DFT results

According to r2SCAN+rVV10, monoclinic MnSb2S4 in C2/m (+1.5% (001) biaxial strain, out-of-plane dimension fixed) has a mean distance to the closest neighbouring atom of 2.503 Å, a d_min(Mn–first shell) of 2.497 Å and a first-shell Mn bond distance (max.) of 2.659 Å.